Computed values

1. Pb8Cd4Sn4AsTe15 [Cm]: DFT-PBEsol lattice constant a 17.63 Å, lattice constant b 8.819 Å, lattice constant c 12.61 Å
2. Ta3Pd [Pm-3n], neutral Ta vacancy, 32-atom cell: DFT-r2SCAN density of states within about 0.4 eV of the Fermi level 0.800 states/eV per atom